According to r2SCAN, the recoil ejection of WO2 from the surface of initially clean W(110) with 4.7 O atoms added per nm² (kick along the outward normal to the group WO2 as a whole with ligands that it shared with its neighbours, which has 10 W-W and 4 O-W bonds to the surface and whose W lies 1.15 Å below the highest atom, 0.85 nm² cell at 0 K) (remark: this method missed its lab check on differences between elements' cohesive energies) has a ΔE for removal of neutral WO2 to infinity (all atoms frozen) of 16.62 eV.
At the r²SCAN with semicore states level, an In atom (bonded to 5 O at 2.06 to 2.27 Å) in amorphous ternary oxide containing indium and gallium in a mole ratio of 3 to 1 (pristine structure from quench run 6) (remark: such values missed their lab check, which had only other elements; a learned potential made the glass) shows a ¹¹⁵In quadrupolar coupling constant C_Q of 400 MHz.
At the HISS level, the complex formed by an O monovacancy and Si incorporated on the Hf sublattice in monoclinic HfO2 (3-coordinate O site, mean O–Hf bond length 2.08 Å, spin-only moments 0 μB (charge -2) and 1 μB (charge -3), charge -2 in a higher-lying local minimum) (remark: it has rearranged away from the named sites; one charge is never the lowest (negative U); from an extrapolated curve; such barriers missed their lab check, and real ones can be far lower) shows an electron capture barrier from Marcus theory (initial charge state -2) of 0.05 eV.
At the r²SCAN+rVV10//rev-vdW-DF2 level, (CH3)2NNH2 on the (110) surface of molybdenum precovered with 1.7 C6H6 species per nm² (in-plane cell area 1.75 nm²) (remark: the same calculation in rev-vdW-DF2 missed its lab check on clean surfaces; the clean surface's cell may differ in width) shows a weakening of adsorption relative to the clean surface (positive if weaker) of 0.47 eV.